Computed values

- tetragonal RbLiWO4 [I-4], -3.6% axial strain in the [001] direction: HSE06 (remark: without LO-TO splitting) highest Γ-point phonon frequency 985 1/cm
- tetragonal TiTaMoRu [P4mm]: PBEsol B0 233 GPa